| Crystal | Space group | System | Functional | Ionization energy [eV] |
|---|---|---|---|---|
| zinc hexafluorostannate (ZnSnF6) | R-3, #148 | (01-12) surface, terminated by half a layer of F, with 2 F and ZnSn beneath, from the bulk band edges | HSE | 11.95 |